Computed values

Crystal, Space group, Functional, Excess of the DOS just below EF over the DOS just above EF [%], Lesser of the two DOS values on either side of the Fermi level [per eV per atom]
Y4SiS3, "I4/mmm, tetragonal", DFT (r2SCAN), -9.1, 0.29